First-principles data

Calculations on AlAs in F4̄3m, no. 216 (sheared along [110] on (001), cell otherwise free to relax) with DFT (r2SCAN) yield a shortest interatomic distance d(Al–As) at the highest stress for pairs that were neighbours before straining of 2.36 angstrom and a length of the longest original Al–As bond at the stress maximum of 2.72 angstrom.